Computed values

Cu₃La₂Ca (space group P4/mmm, tetragonal) by DFT (r2SCAN) => a-axis length 3.597 Å, lattice parameter c 10.94 Å